r2SCAN predicts that CsMgPO$_4$·6H$_2$O (F$\bar{4}$3m, cubic) has a convex hull distance ΔE$_{hull}$ of 0.0 meV/atom, a cohesion energy of 4.02 eV per atom and a density of 2.38 g/cm^3. In the lab, CsMgPO4(H2O)6 (phase not stated) shows a density of 2.43 g/cm³ (298.55 K). r2SCAN gives InPd$_8$Te$_2$ (C2/m, monoclinic) a DOS at E$_F$ with SOC of 0.38 per eV per atom. r2SCAN shifted to the HSE06 gap predicts that CuO$_8$P$_2$SrZn (P$\bar{1}$, triclinic) has a direct-transition absorption onset at α = 1 × 10⁴ cm⁻¹ of 4.27 eV, a theoretical excess of the optical onset over the energy gap of 0.02 eV, a direct-transition absorption onset at α = 10 × 10⁴ cm⁻¹ of 5.32 eV, a direct absorption coefficient at 589 nm of 0.00 per μm and a maximum theoretical PV efficiency for a 0.5-micrometer-thick absorber (direct absorption only) of 0.0 %. r2SCAN+rVV10 predicts that Cu$_2$FeGeTe$_4$ (I$\bar{4}$2m, tetragonal) has a formation energy of -0.08 eV per atom. r2SCAN+rVV10 predicts that Ag2MgInSe4 (I-4) has an average net Bader charge per Ag atom of 0.36 e, an average net Bader charge per Mg atom of 1.64 e, an average net Bader charge per In atom of 1.14 e and an average net Bader charge per Se atom of -0.87 e. r2SCAN+U gives Mn$_3$O$_8$Sr$_2$ (C2/m, monoclinic) an electron occupation of the 3d subshell per manganese atom of 4.8, a Mn 3d-band center vs. VBM (occupied states) of -3.82 eV, an electron occupation of the 2p subshell per oxygen atom of 5.0 and an O 2p-band center vs. VBM (occupied states) of -2.61 eV. r2SCAN predicts that ReTiW (Cmcm, orthorhombic) has a titanium electric field gradient (V$_{zz}$) of -1.10 ×10²¹ V/m², a (V$_{xx}$ − V$_{yy}$)/V$_{zz}$ at the Ti site of 0.24, an absolute value of the nuclear quadrupole coupling constant of titanium of 6.56 MHz, a frequency of the uppermost Ti NQR line of 1.40 MHz, a tungsten electric field gradient (V$_{zz}$) of 3.66 ×10²¹ V/m² and a (V$_{xx}$ − V$_{yy}$)/V$_{zz}$ at the W site of 0.10. r2SCAN+rVV10 predicts that RbTlBr2Cl (I4/mcm) has a Tl–Cl nearest-neighbor distance of 2.76 Å, a Tl–Br nearest-neighbor distance of 2.88 Å and a Rb–Br nearest-neighbor distance of 3.52 Å. r2SCAN gives Al$_5$HfPd$_2$ (I4/mmm, tetragonal) a DOS at E$_F$ with SOC of 0.19 per eV per atom. r2SCAN+rVV10 predicts that Rb$_3$S$_4$V (Pnma, orthorhombic) has a CBM effective mass of 3.00 m_e. r2SCAN gives Ga$_4$Mg (Imma, orthorhombic) a Ga–Ga nearest-neighbor distance of 2.69 Å and a Mg–Ga nearest-neighbor distance of 2.84 Å. r2SCAN+rVV10 gives Tl3AmS3 (P21/m) a theoretical E$_g$ (insulating spin channel) of 1.49 eV. r2SCAN gives B$_2$CuIr$_2$ (I4/mmm, tetragonal) a lightness in the CIE L*a*b* color space of 77, an a* coordinate in CIELAB color space of -2, a yellowness (b*) of -1 and a C* value in CIELAB color space of 2. r2SCAN gives CP$_3$S$_3$Y$_8$ (R$\bar{3}$m, rhombohedral) a bulk modulus B of 87 GPa. r2SCAN gives Ba$_5$Mg$_2$Sr$_4$ (Pbam, orthorhombic) a mean Ba Bader volume of 47.9 Å^3, a mean Sr Bader volume of 59.8 Å^3 and a mean Mg Bader volume of 63.7 Å^3. r2SCAN+rVV10 gives TlAg2OsCl8 (P-1) a largest sphere-integrated spin magnetic moment of 1.36 μ_B.